Simulation summary

Formula & Symmetry & Method & Result \\
\hline
La$_{2}$Ru$_{3}$RhSi$_{4}$ & P$\bar{4}$m2, No. 115 & r2SCAN & shortest Ru–Si distance 2.37 Å; shortest Rh–Si distance 2.39 Å; shortest La–Ru distance 3.25 Å \\
ZnSc$_{5}$S$_{8}$ & F$\bar{4}$3m, No. 216 & r2SCAN & shortest Zn–S distance 2.37 Å; shortest Sc–S distance 2.44 Å \\
ZrNbHgC & P$\bar{3}$m1, No. 164 & r2SCAN & shortest Nb–C distance 2.19 Å; shortest Zr–C distance 2.28 Å; shortest Nb–Hg distance 3.05 Å \\
Au$_{5}$Zn$_{2}$ & Ibam, No. 72 & r2SCAN & shortest Au–Zn distance 2.65 Å; shortest Au–Au distance 2.76 Å \\
Ag2TaBr8 & P2/m & r²SCAN+rVV10 & shortest Ta–Br distance 2.49 Å; shortest Ag–Br distance 2.60 Å \\
Ti4VGa3 & I4/mcm & r2SCAN & shortest Ga–Ga distance 2.50 Å; shortest V–V distance 2.50 Å; shortest V–Ga distance 2.60 Å; shortest Ti–Ga distance 2.67 Å \\
ordered In$_{0.5}$Ga$_{0.5}$F$_{2}$ & C2/c, No. 15 & r2SCAN & shortest Ga–F distance 1.85 Å; shortest In–F distance 2.48 Å \\
SrCuZnF$_{6}$ & C2, No. 5 & r2SCAN & shortest Cu–F distance 1.87 Å; shortest Zn–F distance 1.96 Å; shortest Sr–F distance 2.43 Å \\
La$_{2}$ThPN$_{5}$ & I4/mcm, No. 140 & r2SCAN & shortest P–N distance 1.65 Å; shortest La–N distance 2.49 Å; shortest Th–N distance 2.76 Å \\
LaNiP & I4$_{1}$md, No. 109 & r2SCAN & shortest Ni–P distance 2.32 Å; shortest La–Ni distance 3.03 Å \\
RhPtZn6 & Fmmm & r2SCAN & shortest Zn–Zn distance 2.59 Å; shortest Rh–Zn distance 2.65 Å; shortest Pt–Zn distance 2.66 Å \\
BaHgIn$_{3}$ & I4mm, No. 107 & r2SCAN & shortest Hg–In distance 2.81 Å; shortest Ba–Hg distance 3.72 Å \\
Cu$_{3}$Cr$_{3}$Te$_{8}$ & R$\bar{3}$m, No. 166 & r2SCAN & shortest Cu–Te distance 2.55 Å; shortest Cr–Te distance 2.71 Å \\
Ti2NbZn2 & P-1 & r2SCAN & shortest Zn–Zn distance 2.52 Å; shortest Ti–Zn distance 2.69 Å; shortest Nb–Zn distance 2.76 Å \\
MnPtHfO$_{6}$ & P4$_{2}$nm, No. 102 & r²SCAN+U & shortest Mn–O distance 1.91 Å; shortest Pt–O distance 2.00 Å; shortest Hf–O distance 2.04 Å \\
diboron tetrachloride & Pbca, No. 61 & r²SCAN+rVV10 & shortest B–B distance 1.70 Å; shortest B–Cl distance 1.74 Å \\
MgVCl$_{4}$ & P2/m, No. 10 & r²SCAN+U+rVV10 & shortest Mg–Cl distance 2.49 Å; shortest V–Cl distance 2.50 Å \\
K$_{3}$ErBi$_{2}$S$_{6}$ & C2/m, No. 12 & r²SCAN+rVV10 & shortest Er–S distance 2.74 Å; shortest Bi–S distance 2.83 Å; shortest K–S distance 3.14 Å \\
CaScAgSn & F$\bar{4}$3m, No. 216 & r2SCAN & shortest Ca–Ag distance 3.13 Å; shortest Ca–Sn distance 3.13 Å; shortest Sc–Ag distance 3.13 Å \\
ScHf₂AuN & P4/mmm, no. 123 & r2SCAN & shortest Sc–N distance 2.18 Å; shortest Hf–N distance 2.19 Å; shortest Hf–Au distance 3.09 Å \\
C16H12N8S2 & P-1 & r²SCAN+rVV10 & shortest H–N distance 1.03 Å; shortest C–H distance 1.08 Å; shortest C–N distance 1.30 Å; shortest C–S distance 1.73 Å \\
YPt$_{2}$Cu$_{3}$ & Imm2, No. 44 & r2SCAN & shortest Cu–Cu distance 2.41 Å; shortest Pt–Cu distance 2.55 Å; shortest Y–Pt distance 2.93 Å \\
Ga2TeSe2 & Cc & r²SCAN+rVV10 & shortest Ga–Se distance 2.34 Å; shortest Ga–Te distance 2.62 Å \\
La2CoNiSi4 & Amm2 & r2SCAN & shortest Co–Si distance 2.31 Å; shortest Ni–Si distance 2.33 Å; shortest La–Si distance 3.11 Å \\